Task: estimate the r2SCAN+U result for VMgF4 in #65.
Answer: E_hull 5 meV atom⁻¹ and mass density 3.58 g/cm^3

Task: estimate the r2SCAN result for SrGa2Se4 (strontium selenogallate) in #66.
Answer: Fröhlich effective mass for holes 0.81 mₑ and electron Fröhlich mass 0.36 mₑ